DFT results

Calculations on BaCs6O12Pb8 (space group R3) (temperature: 300) with Boltzmann equation in PET-MAD, on a structure that the potential relaxed and DFT didn't yield a direction-averaged lattice thermal conductivity at room temperature from the phonon BTE with a machine-learning interatomic potential of 0.50 W/(m·K), a lattice thermal conductivity along the most conductive direction at room temperature from the Boltzmann transport equation with a machine-learned potential of 0.51 W/(m·K), a Boltzmann-transport lattice thermal conductivity κ_l along the poorest-conducting direction at room temperature from a machine-learned force field of 0.47 W/(m·K), a highest-to-lowest directional ratio of lattice thermal conductivity κ_l at room temperature obtained by solving the BTE with a machine learning potential (MLP) of 1.09, a κ_L,avg (300 K, isotopically pure, BTE, MLIP) of 0.50 W/(m·K) and a MLIP-predicted mean relative line width of the phonon modes at room temperature from the Peierls-Boltzmann equation of 7.67 %.
With PBEsol, we obtain for Be3Ir2 (space group I4/mmm) a magnetic moment per atom of 0.00 μ_B/atom.
Calculations on Hf5N4O (space group I4/m) with r²SCAN yield a heat of formation of -1.96 eV atom⁻¹.
With r²SCAN, we obtain for As2GaLiZn (space group Fdd2) a density of 4.98 g/cc, an energy above the lowest-energy combination of other phases of 50 meV atom⁻¹ and an atomisation energy per atom of 2.83 eV atom⁻¹.
With r²SCAN+U, we obtain for Bi2FeScO6 (space group P21) a magnetic moment per atom of 0.00 μ_B/atom.
With r²SCAN, we obtain for CuLiO (space group I4/mmm) a r2SCAN high-frequency relative permittivity of 5.43.
Calculations on La3Ni2O7 (space group P21/m) with r²SCAN+U yield a ferromagnetic stabilization energy relative to the lowest competing magnetic order of -11 meV per magnetic atom.
With r²SCAN, of the electrons alone, at long wavelengths, we obtain for Al2O3 (space group C2/m) a Δn of 0.016 and a refraction index of 1.688. Experimentally, Al2O3 (phase not stated) has a size of the birefringence of 0.008. Experimentally, Al2O3 (sapphire, R-3c) has a refractive index of 1.77 (visible).
With r²SCAN, we obtain for WRe2C (space group P63/mmc) a magnetic moment per atom of 0.00 μ_B/atom.
Calculations on K2Mg3Te4 (space group Pm) with r²SCAN+rVV10 yield a hydrostatic piezoelectric strain constant of 1.3 pC/N, a largest shear piezoelectric strain constant of 27.7 pC/N and a maximum thickness-shear mode (TSM) coupling k² of 3.5 %.
Calculations on HoCoSb (space group F-43m) with r²SCAN (remark: 4f moments left out) yield a largest local moment of 1.28 μ_B, a saturation magnetisation μ_0M_s of 0.00 T, an absolute value of the spin polarization at E_F of 0.00 % and a ferromagnetic stabilization energy relative to the lowest competing magnetic order of -12 meV per magnetic atom.
With r²SCAN+rVV10, we obtain for Sb2Zn (space group P21/c) a volume per atom of 30.5 Å³/atom.